First-principles data

## W (Im-3m), random substitution of tungsten by chlorine, 3.0 defects per 100 lattice sites
DFT-PBEsol results
typical distance from Cl to the nearest Cl: 5.28 Å
typical distance from Cl to the nearest W: 2.46 Å
typical distance from W to the nearest W: 2.70 Å